Calculated properties

Compound & Space group & System & Theory & Remark & Result \\
\hline
C_i near the a-HfO$_{2}$/a-InGaZn$_{4}$O$_{7}$ interface & - & 1.1 Å into the amorphous InGaZn4O7 from interface 2, bonded to 3 O at charge +4, bonded to 1 In + 2 O at charge 0 & TASK & one site in one model; not converged with the cell's size; an unsure charge correction; its depth differs with its charge; the same calculation in HSE06 missed its lab check & defect effective U parameter centered on charge state +3 -2.70 eV \\
interstitial H near the interface of HfO2 on In-terminated InAs(001) & - & 0.8 Å into the amorphous HfO2 from interface 1, the upper cation-terminated (001) face of InAs against HfO2, bonded to 1 O at charge +1, bonded to 1 Hf + 1 In at charge -1 & TASK & one site in one model; shallow levels aren't counted & thermodynamically stable charge state for all Fermi levels in the InAs gap 1 e \\
homogeneous gas-phase protolytic reaction between RuOF$_{4}$ and CH$_{3}$OH producing RuO(CH$_{3}$O)F$_{3}$ and HF & - & - & transition-state theory with Eckart tunneling on r2SCAN-D4//ωB97X-D3(BJ) & the same calculation in ωB97M-V missed its lab check on rates; overstated, as the saddle lies below the reactants & log₁₀[k$_{∞}$(100 °C)/(cm³ molec⁻¹ s⁻¹)] -11.0; log₁₀[k$_{∞}$(200 °C)/(cm³ molec⁻¹ s⁻¹)] -11.7; log₁₀[k$_{∞}$(300 °C)/(cm³ molec⁻¹ s⁻¹)] -12.0; log₁₀[k$_{∞}$(400 °C)/(cm³ molec⁻¹ s⁻¹)] -12.3 \\
uncovered (111) face of rhodium & - & Cl atom (in Cl2Ti; bonded to Ti, and to Rh of the surface; one of 2 alike) of the adsorbed product of the step TiCl3* → TiCl2* + Cl* (earlier: TiCl4 dissociates at its bond to Cl), coverage = 1.01/nm2 & PBEsol ΔSCF on r2SCAN+rVV10 geometries & not checked against measurements; the product may have lower forms & Cl 2p3/2 binding energy shift relative to Cl bonded to Ti in gas-phase TiCl$_{4}$ (work function of the adsorbate-free surface added) -2.29 eV \\
amorphous HfO$_{2}$ film on amorphous Al$_{2}$O$_{3}$ & - & O atom (bonded to 1 Al at 1.70 Å and 1 Hf at 1.90 Å with an angle of 148°; 5.2 Å from the defect's centre; 0.6 Å into the amorphous Al2O3 from the interface) at interstitial H (charge -1; 0.1 Å into the amorphous HfO2 from the interface) in a stack & HSE06 ΔSCF & atoms' shifts narrowly missed their lab check; one small model of the interface; includes a wider rearrangement of the stack & O 1s CLS vs. mean BE inside defect-free a-Al$_{2}$O$_{3}$ -0.76 eV \\
amorphous oxide with a metal composition of In:Ga:Zn = 1:4:1 & - & O atom (neighbours Ga at 1.85 Å (which has 5 O), Ga at 1.86 Å (4 O), Zn at 2.05 Å (5 O), Ga at 2.07 Å (6 O)), quenched structure 7, no defects, broadening of 1 eV, energy axis shifted so the ZnO peak matches experiment & LAK with a full core hole on r2SCAN geometries & not checked against measurements; a learned potential made the glass & maximum cross-section σ$_{max}$ of the 1st of 4 O K-edge absorption peaks 1.40 Mb; X-ray absorption cross-section σ at the 2nd of 4 O K-edge peaks 0.59 Mb; oxygen K-edge X-ray absorption cross section at peak 3 of 4 0.58 Mb; O K-edge XAS peak cross-section (peak 4 of 4) 0.52 Mb \\
a single Zn adatom on β-Si3N4(10-10) with 4.5 NH2 and 4.5 NH per nm² & - & unreacted with the surface & rev-vdW-DF2 & the same calculation in r2SCAN+rVV10 missed its lab check & adatom adsorption energy vs. free atom, sign chosen so that positive means bound 0.20 eV \\
short-circuited bottom SrRuO$_{3}$(001) (SrO-terminated) / tetragonal P4mm PbTiO$_{3}$(001) / top Ir(001) capacitor & - & 17 cation planes with TiO$_{2}$ terminal layers, cubic perovskite SrRuO$_{3}$ plus fcc Ir taking the film's in-plane lattice constant, abrupt single-domain, final polarization downward from spontaneous switching of the opposite starting polarity & PBEsol on r2SCAN+rVV10 geometries & not checked against measurements; carriers spilled into the film in r2SCAN+rVV10, so barriers and fields reflect a pinned band edge, not the interface & electric field in the film perpendicular to the interfaces (positive in the polarisation direction) -1.9 MV/cm \\
C & Fd-3m & Ge on C's site next to Mg on C's site, net spin 0 μB at charge 0 and 1 μB at charge -1 & r2SCAN meta-GGA & it has rearranged away from the named sites; such values missed their lab check & lattice relaxation energy in charge state 0, starting from the relaxed structure of charge state -1 1.36 eV; Huang-Rhys parameter for charge state 0, from the relaxed geometry of charge state -1 19; effective phonon energy at charge 0, 0/-1 configuration coordinate 73 meV; lattice relaxation energy in charge state -1, starting from the relaxed structure of charge state 0 0.55 eV; Huang-Rhys parameter for charge state -1, from the relaxed geometry of charge state 0 8.3; effective phonon energy at charge -1, 0/-1 configuration coordinate 66 meV \\
Si(100)-(2×1):Br with one Br per dimer Si atom & - & one impact of a neutral 5 eV F atom, normal-incidence trajectory, lateral offset 0.93 Å from Br (2.1 Å above top) and 0.70 Å from Si (at top), T = 0 K, depths from the top host atom (positive into the slab) & r2SCAN molecular dynamics & one trajectory, not a mean & E$_{kin}$ of the slab at 1.2 fs 0.00 eV; E$_{kin}$ of the slab at 9.6 fs 0.00 eV; E$_{kin}$ of the slab at 18 fs 0.01 eV; E$_{kin}$ of the slab at 26.4 fs 0.03 eV; E$_{kin}$ of the slab at 30.9 fs 0.30 eV; E$_{kin}$ of the slab at 38.3 fs 1.50 eV \\
homogeneous gas-phase silylation step VCl$_{4}$ + Si$_{2}$H$_{6}$ → V(SiH$_{3}$)Cl$_{3}$ + SiH$_{3}$Cl & - & - & CCSD(T)//ωB97X-D3(BJ) & not checked against measurements & ΔH$_{r}$(T = 298 K) 13.9 kJ/mol \\
monoclinic HfO2 & P21/c & Sn on Hf's site next to Zr on Hf's site, charge -1, spin 1/2, about C1 symmetry, nucleus: Zr with 7 O at 2.02 to 2.27 Å, part of the defect, 3.87 Å from the atom with the most spin & HSE06 hybrid DFT & this charge is never the stable one & quadrupolar coupling constant of ⁹¹Zr -26.9 MHz; asymmetry parameter of the electric-field-gradient (EFG) tensor 0.51; spin-up minus spin-down electron count in the atom's Voronoi cell 0.017 electrons; s-orbital spin population in the atom's PAW sphere 0.002 electrons; N$_{d}$↑ − N$_{d}$↓ in the atom's PAW sphere 0.014 electrons \\
an extra Mn atom in amorphous Al2O3 & - & mean over cells' lowest sites & r2SCAN+rVV10 on r2SCAN geometries & not checked against measurements; a learned potential made the glass; an electronic state is unsure; charge or spin leaves the guest in some cells & (+/0) donor level above the valence band 3.54 eV \\
SiH$_{2}$I$_{2}$(ads) → SiH$_{2}$I(ads) + I(ads) over Cp-precovered (1.9 per nm²) Co/Si-terminated CoSi(100) & - & simulation cell of 1.56 nm² in the surface plane & harmonic transition-state theory on optB88-vdW//rev-vdW-DF2 & the same calculation in rev-vdW-DF2 missed its lab check on clean surfaces' barriers; the barrier may be too high, as the path starts above the reactants' lowest state & log10 of the backward rate constant in site⁻¹ s⁻¹ at 300 °C and unit coverages 3.2; decadic logarithm of the reactive sticking coefficient at 300 °C in the absence of blocking by the layer 0.0 \\
gaseous SeS2 & - & name: selenium disulfide & G0W0@ωB97X-D3(BJ)//ωB97X-D3(BJ) & spin-contaminated & ionization energy of occupied level 1, counted from the highest, degenerate levels grouped 9.7 eV; ionization energy of occupied level 2, counted from the highest, degenerate levels grouped 9.9 eV; ionization energy of occupied level 3, counted from the highest, degenerate levels grouped 12.7 eV; ionization energy of occupied level 4, counted from the highest, degenerate levels grouped 13.1 eV; ionization energy of occupied level 5, counted from the highest, degenerate levels grouped 13.8 eV; ionization energy of occupied level 6, counted from the highest, degenerate levels grouped 18.7 eV \\
gas-phase ligand exchange Sb(N(CH3)2)3 + Zn(C2H5)2 → Sb(N(CH3)2)2(C2H5) + Zn(N(CH3)2)(C2H5) & - & - & ωB97X-D3(BJ) & - & entropy of reaction at 298 K and 1 bar 16.7 J/(mol K); ZPE contribution to the enthalpy of reaction 0.8 kJ/mol \\
atomic N adlayer on the Al/Ir-terminated IrAl(110) surface & - & 5.9 × 10¹⁴ N atoms/cm² & RPBE on rescaled rev-vdW-DF2 geometries & the same calculation in rev-vdW-DF2 missed its lab check on pure metals; the layer reconstructs the surface, and other reconstructions may be lower; metastable, as a structure with two adatoms bonded lies lower & average binding energy per N with μ_N = E(NH$_{3}$, g) − (3/2) E(H$_{2}$, g), negative if exothermic 1.65 eV \\
platinum (111) face carrying 25% of a monolayer of Cl & - & - & r2SCAN+rVV10 & the slab's magnetism may be an artefact; the clean slab's structure differs between functionals; the added element's arrangement is assumed & work function Φ 5.4 eV \\
amorphous In-Ga oxide (In:Ga = 2:1) & - & O atom (bonded to 3 In and 1 Ga; 2.57 Å from the defect) at interstitial H (charge +1; as a hydroxyl; nearest metals In at 2.4 Å, In at 2.4 Å, In at 3.0 Å, Ga at 3.1 Å and Ga at 3.1 Å) & LAK on r2SCAN geometries & such values missed their lab check; a learned potential made the glass & ¹⁷O quadrupolar coupling constant C_Q -1.42 MHz \\
oxalic-acid wet-etch step cleaving the Ge-O bond of Ge(OH)$_{3}$-OGe(OH)$_{3}$, a cluster representing GeO$_{2}$, in water & - & 3 additional explicit H₂O, etchant at 1 mol L⁻¹, associative reaction path & ωB97M-V/SMD//B3LYP-D4 & this method missed its lab check & electronic energy of the third intermediate (an adduct) with respect to the isolated reactants -81.8 kJ/mol; electronic energy of the fourth saddle point (hydrogen transfer) measured from the separated-reactant limit -65.0 kJ/mol; E(adduct INT4) − E(separated reactants) -76.2 kJ/mol; electronic energy of the fifth transition state relative to the separated reactants (2 H transfers) -44.6 kJ/mol; electronic energy of the fifth intermediate (adduct) relative to the separated reactants -62.0 kJ/mol; electronic energy of the post-reaction complex with respect to the separated reactants -78.0 kJ/mol \\
W & Im-3m & Y migration by the vacancy mechanism, on W's site, paired with a vacancy of W & RPBE on r2SCAN geometries & not checked against measurements & 3D migration barrier 1.89 eV; highest saddle-point energy for solute jumps, relative to the most stable solute–vacancy pair 0.40 eV; vacancy–solute binding energy, positive for attraction 0.59 eV \\
In-Zn-O in the amorphous phase (In:Zn at. ratio 2:1) & - & O atom (neighbours Zn at 1.94 Å (which has 4 O), Zn at 1.95 Å (4 O), Zn at 1.96 Å (4 O), Zn at 1.97 Å (4 O); 2.59 Å from the defect) at an O vacancy holding one H (charge +1; as H on metal; the missing O was bonded to 2 In and 2 Zn; nearest metals Zn at 2.2 Å, Zn at 2.3 Å, In at 2.3 Å, In at 2.6 Å and In at 3.0 Å) & HSE06 on r2SCAN geometries & such values missed their lab check; a learned potential made the glass & ¹⁷O quadrupolar coupling constant C_Q 0.61 MHz; EFG tensor asymmetry 0.76 \\
Si2N2O & Cmc21 & vanadium (V, which isn't a vacancy) on Si's site, in its lowest form at each charge & DD-r2SCAN & not checked against measurements & P$_{min}$ (q = +1, E$_{F}$ at VBM), lowest principal value of the elastic dipole tensor P$_{ij}$ (P > 0 for expansion) 0.5 eV; intermediate principal double-force moment of the defect (elastic dipole, positive = expansive), charge +1, Fermi level at the top of the valence band 2.1 eV; largest principal value of the elastic dipole tensor in charge state +1 with the Fermi level at the VBM (positive for lattice expansion) 2.9 eV \\
reaction Mo(C6H6)2* → Mo(cyclo[CCHCHCHCHCH])(C6H6)* + H* on Si-terminated tetragonal MoSi2(112) precovered with 4.8 I per nm² & - & simulation cell of 1.65 nm² in the surface plane & harmonic transition-state theory on r2SCAN+rVV10//rev-vdW-DF2 & the same calculation in rev-vdW-DF2 missed its lab check on clean surfaces' barriers; includes a transfer of charge that depends on the cell, and is probably overstated; the surface itself rearranges; the layer rearranges into a higher form than its reference, and a lower one may exist; only an estimate, as no saddle converged; may be too fast, as any rise to the separated fragments isn't counted & log10 k$_{fwd}$ (s⁻¹) at 200 °C -0.1; log10 k$_{fwd}$ (s⁻¹) at 300 °C 2.0; log10 k$_{fwd}$ (s⁻¹) at 400 °C 3.4 \\